According to r²SCAN, CuHfPSi (P4/nmm, no. 129) has a ρ(300 K) of 14.5 μΩ·cm.

According to r²SCAN, Sc3Y (P63/mmc, no. 194) (remark: doubtful) has a ρ(300 K) of 76.2 μΩ·cm.

According to PBEsol, Ti6Ga2C (P-62m) has a ρ(300 K) of 45.9 μΩ·cm.

At the PBEsol level, GaTi2Zn3 (Pmm2, no. 25) shows a ρ(300 K) of 61.8 μΩ·cm.

According to PBEsol, Ta (Im-3m) (-1% uniaxial strain along [001]) has a ρ(300 K) of 12.5 μΩ·cm. In the lab, unstrained Ta (Im-3m) shows a resistivity of 12.4 μΩ cm (bulk).

According to r²SCAN, PdPtTi2 (Cmmm, no. 65) has a ρ(300 K) of 22.6 μΩ·cm.

According to r²SCAN, GaSc (Cmcm, no. 63) has a ρ(300 K) of 34.5 μΩ·cm.

According to PBEsol, Al2LaSc (Fm-3m, no. 225) (on the lattice of LaScZn2) has a ρ(300 K) of 27.5 μΩ·cm.